DFT results

We ran rev-vdW-DF2 on the reaction Mo((CH3)3CN)2(N(CH3)2)2* → Mo((CH3)3CN)2(N(CH3)2)* + N(CH3)2* on Si-terminated Mo5Si3(110) (remark: this method puts whole depositions too far uphill) and found that its reaction energy relative to isolated adsorbed species, without coadsorbate interactions is -1.38 eV.
We ran HSE06-D3(BJ)//r²SCAN+rVV10 on the etch step (*C)3CH + Cl(g) → (*C)3C• + HCl(g) (Cl• taking H) on H-terminated diamond(111) with one H per top C atom (in-plane supercell area: 0.88 nm2) (remark: not checked against measurements; without the halogen atom's spin-orbit coupling) and found that its energy change of reaction, separated reactants to products after desorption is -0.10 eV.
When the etch step (*N)2(*NH)Si(NH2) + HF(g) + NH3(g) → (*N)2SiF(NH2)···*NH2 + NH3(g) (HF adding across the Si-N back bond (to *NH), with NH3 as the proton's relay) on amorphous Si₃N₄ surface terminated with 4.3 NH₂ and 4.3 NH per nm² (at the Si starting from N at 1.71, 1.71, 1.81 and 1.85 Å, 1.16 nm² surface cell) is calculated with HSE06-D3(BJ)//r²SCAN+rVV10 (remark: not checked against measurements; its edge-sharing tetrahedra may be unusually reactive; one patch of a glass that a learned potential made; one site of one small amorphous model; other bonds change too; the surface is metastable, as it has a lower form), the ΣE(isolated products) − ΣE(isolated reactants) is -2.71 eV, the ΔE_rxn from isolated reactants to adsorbed products (before desorption) is -3.39 eV and the energy required to desorb the volatile reaction product is 0.68 eV.
When cleavage of oxygen from surface-bound CH₃N(CH₃)CH₂C(CH₃)O, with CH₃CCH₂N(CH₃)CH₃ and O both staying adsorbed, on NiAl(100) terminated by aluminum is calculated with rev-vdW-DF2 (remark: not checked against measurements), the reaction energy relative to isolated adsorbed species, without coadsorbate interactions is -1.04 eV.